| Formula | System | Functional | Remark | net per-cycle Pt growth at 400 °C [atoms/nm²] |
|---|---|---|---|---|
| three-step thermal Pt ALD on Pt(111) with Pt(CH$_{3}$)$_{2}$(cod) as the precursor, then NH$_{3}$, then H$_{2}$ as co-reactants | doses: 10 Pa for 2 s then 100 Pa for 10 s then 100 Pa for 10 s, with 5 s purges, cod: 1,5-cyclooctadiene | a mean-field microkinetic model on optB88-vdW//rev-vdW-DF2 (worse than guessing on published processes) | this model missed its lab check; the precursor already loosens a ligand as it lands; the model has no sink for the precursor's carbon, so any that stays limits growth; self-limited growth, with solid C favoured | 2.7 |